Calculated properties

Calculations on hexagonal GeTa4S8 (space group P6_3/mmc) with r2SCAN+rVV10 yield a volume of 19.8 Å³/atom.

Calculations on trigonal ordered Ge0.5Si0.5O2 (space group P3_121) with r2SCAN+rVV10 yield a shear modulus of 35 GPa and a Young's modulus of 84 GPa.

With DFT-r2SCAN, we obtain for Mn2Ni3Ga (space group I4/mmm) a formation energy of -0.34 eV/atom.

Calculations on the monoclinic Ac2Mo3O12(11-2) surface (space group C2/c) with DFT-r2SCAN yield a surface energy of 0.55 J/m2.

With DFT-HSE06, we obtain for tetragonal KLiAgSbSe4 (space group I-4) a theoretical band gap of 1.56 eV.

Calculations on tetragonal Hf5RhGa2 (space group I4/mcm) with DFT-r2SCAN yield a density of 12.14 g/cm³, an energy above competing phases of 80 meV/atom, a cohesive energy of 5.87 eV/atom and a states at Fermi level of 0.72 per eV per atom.

Calculations on cubic Nb6RhGa (space group Pm-3) with DFT-r2SCAN yield a magnetic moment of 0.00 μB/atom.

Calculations on the tetragonal Ba2SrLa2Al2O9(001) surface (space group I4/mmm) with DFT-r2SCAN yield a surface energy of 0.18 J/m2.

Calculations on tetragonal NaSrLaW3O12 (space group I-4) with DFT-HSE06 yield a theoretical band gap of 4.50 eV.

Calculations on rhombohedral Ba4Al6O13 (space group R32) with DFT-r2SCAN yield a formation energy of -3.27 eV/atom.

Calculations on rhombohedral Ra7Ba25O32 (space group R-3m) with DFT-HSE06 yield a theoretical band gap of 3.23 eV.

With DFT-r2SCAN, we obtain for monoclinic Ac2MgHfTe6 (space group P2_1/c) an electronic permittivity by r2SCAN of 9.84.

With r2SCAN+rVV10, we obtain for orthorhombic LiZnScO3 (space group Pnma) a volume of 9.7 Å³/atom.

With DFT-HSE06, we obtain for Ni2FeSbO6 (space group R3) a largest atomic moment of 3.96 μB, a magnetisation of 0.11 T and a lead of parallel spins over the best other order of -57 meV per magnetic atom.

With DFT-r2SCAN, we obtain for trigonal BaIr2P2 (space group P3_221) a bulk modulus of 136 GPa.

Calculations on rhombohedral Zr5C4O (space group R-3m) with DFT-r2SCAN yield a volume of 12.9 Å³/atom.

Calculations on the triclinic Mg16Cd7Sb2Te23(-111) surface (space group P1) with DFT-r2SCAN yield a surface energy of 0.42 J/m2.

With r2SCAN+rVV10, we obtain for trigonal Pb2CdS3 (space group P3m1) a density of 7.17 g/cm³, an energy above competing phases of 30 meV/atom and a cohesive energy of 3.47 eV/atom.

With DFT-r2SCAN, we obtain for hexagonal NaTiAl2B4 (space group P6_3/mmc) a density of 2.98 g/cm³, a cohesive energy of 5.01 eV/atom and a states at Fermi level of 0.359 per eV per atom.

With DFT-PBEsol, we obtain for B2 RuAl (space group Pm-3m) a magnetic moment of 0.00 μB/atom.

Calculations on the trigonal NiCuAs2(01-11) surface (space group P-3m1) (spin-unpolarized) with DFT-r2SCAN yield a work function of 4.94 eV.

Calculations on TaNbB2 (space group Amm2) with DFT-r2SCAN yield a volume of 11.3 Å³/atom.

With DFT-r2SCAN, we obtain for triclinic LiMg15Al2Te18 (space group P-1) a formation energy of -0.97 eV/atom.

Calculations on tetragonal ordered Cd0.5Zn0.5O (space group P4_12_12) with DFT-HSE06 yield a volume of 14.5 Å³/atom.